First-principles data

When Co4Ni4Pt in I4/mmm is calculated with r2SCAN, the magnetisation is 1.24 T and the spin polarisation at Fermi level is -66 %.

We ran r2SCAN on Fe3Rh2 in C2/m and found that its magnetisation is 1.98 T and its spin polarisation at Fermi level is -47 %. Experimentally, Fe0.6Rh0.4 (alloy) has a saturation moment per atom of 2.26 μB (0 K).

When Cu2Fe7Y3 in R-3m is calculated with r2SCAN, the magnetisation is 0.93 T and the spin polarisation at Fermi level is -45 %.

When CCo3Ga in Pm-3m is calculated with r2SCAN, the magnetisation is 0.65 T and the spin polarisation at Fermi level is -2 %.

We ran r²SCAN+U+rVV10 on Tl2Cu3(AsF6)F6 in R-3m and found that its magnetisation is 0.083 T and its spin polarisation at Fermi level is -100 %.

We ran r2SCAN on Co2RhIrSe8 in P2/m and found that its magnetisation is 0.19 T and its spin polarisation at Fermi level is 13 %.

We ran r2SCAN on Sc3ZrFe8 in R3m and found that its magnetisation is 0.91 T and its spin polarisation at Fermi level is 23 %.

We ran r2SCAN on Ba4ScNb3O12 in Im-3m and found that its magnetisation is 0.025 T and its spin polarisation at Fermi level is 13 %.

We ran r2SCAN on TiFeSb in F-43m and found that its magnetisation is 0.21 T and its spin polarisation at Fermi level is -84 %.

We ran r2SCAN on Sc3ZnAl3 in Imm2 and found that its magnetisation is 0.078 T and its spin polarisation at Fermi level is 16 %.

We ran r2SCAN on NaCaCuF6 in P-31c and found that its magnetisation is 0.19 T.

We ran r²SCAN+U on Ba2O10P2Pu in C2/m and found that its magnetisation is 0.10 T.